Computed values

* ScTaGaAl, (110) film, thickness ≈ 7 Å, indices referred to the ordered cell, Ge substituted for the outermost Al: PBEsol work function φ 4.01 eV
* beta-Co, (111) facet, 6.0 Å thick layer: PBEsol nearest-neighbor distance averaged over all atoms 2.427 Å, geometric slab thickness excluding atomic radii 3.944 Å, minimum distance between any two atoms 2.427 Å
* tetragonal LaRu₂Cd₂B [#123], Ag_Ru defect, 1 out of 8: PBE DOS within ~0.4 eV of EF 0.555 states/eV per atom
* LiTi₂O₄ spinel: PBE formation energy per atom -2.87 eV/atom
* monoclinic In₂Ga₃As₅ [#8]: optB88-vdW calculated ε(lowest unoccupied) − ε(highest occupied) 0.043 eV
* rhombohedral Na₂BiSbO₆ [#146], Cd_Na defect (site 2 of 2), 1 out of 8: MACE-MPA-0 (machine-learned potential) substitutional energy 0.83 eV
* monoclinic ZnS [#8], Cl_S defect (site 4 of 5), 1 out of 15: vdW-DF-cx (remark: doubtful: it includes the strain energy of another functional's geometry) substitutional energy 1.80 eV
* AuCd-type MoIr, (001) facet, 9.7 Å thick layer: PBEsol work function φ 5.26 eV
* tetragonal BaMg₂Zn₂Si₃ [#115]: AM05 DOS within ~0.4 eV of EF 0.176 states/eV per atom
* cubic CdHg₃Se₄ [#215]: Stillinger-Weber (force field) isotropic shear modulus μ (Hill approximation) 21.59 GPa, isotropic Young's modulus in the Voigt–Reuss–Hill (VRH) scheme 56.91 GPa, elastic stiffness c11 74.24 GPa, elastic stiffness c12 41.00 GPa, elastic stiffness c44 25.72 GPa, νH 0.318
* orthorhombic In₂GaP₂As [#44]: PBE0@PBE calculated band gap Eg 1.80 eV
* rhombohedral CSi₃ [#160], Sb_C defect, 1 out of 7: revTPSS (remark: doubtful: it includes the strain energy of another functional's geometry) substitutional energy 0.76 eV